Calculated properties

With r2SCAN, we obtain for amorphous Y92Sr8 oxynitride with 48% N (remark: a learned potential made the glass) a static dielectric constant of 20.2.
Calculations on glassy Si0.56Ba0.31Zr0.13O1.358N0.221 with r2SCAN (remark: a learned potential made the glass) yield a static dielectric constant of 10.6.